We ran RPBE//rev-vdW-DF2 on cyclo[C(C(CH2)2)CHCHC(CH3)CHCH]* → cyclo[C(C(CH2)2)CCHC(CH3)CHCH]* + H* on Ru(10-15) and found that its barrier height from the adsorbed reactant to the transition state is 1.02 eV.